## InLiS2 (1 0 0) in Pna21, orthorhombic, 3.4 Å slab
HISS results
electron affinity χ: 3.2 eV

## AlIn2Se3 in P1, triclinic, freestanding sheet, 1 layer thick
TM results
electron affinity χ: 3.8 eV